Calculated properties

## Cu3AuSn in P213
DFT-r2SCAN results
unscreened Drude plasma energy: 5.20 eV
lowest plasmon energy ħω_pl: 11.53 eV
localised surface plasmon Q factor (−ε_1/ε_2) for 633 nm light: 1.7
solar absorptance of an opaque sample: 21 %
visible light transmission (VLT) through a 10 nm film: 33 %
average imaginary part of the interband relative permittivity (800–2500 nm): 71